formula  case  theory  remark  minimum adsorbate–surface Si–Nb distance [Å]  minimum adsorbate–surface H–Nb distance [Å]  d_max(Si-H) within the adsorbate [Å]  length of the Si–Si bond in the adsorbed state [Å]
Si2H6 on Si-terminated NbSi2(10-12) with 16.9 Nb atoms per nm² preadsorbed  A = 1.53 nm²  rev-vdW-DF2  the surface itself rearranges; the layer rearranges into a lower form than its reference; an adsorbed state may be short-lived; it may split as it lands; the layer has a lower arrangement that the search missed; the layer is metastable  2.63  1.88  1.88  2.47